First-principles data

Formula, Symmetry, System, Theory, Unit-cell edge length a [angstrom], Length of lattice vector b [angstrom], Lattice constant c [angstrom], Mean distance between the dopant and its 4 nearest neighbours [angstrom], ΔV/V (per-atom volumes) [%]
CdZn2Se3, Cc, "phosphorus-on-selenium substitution (site 3 of 3), site fraction 1/18", r2SCAN meta-GGA, 7.122, 12.32, 7.089, 2.398, -0.692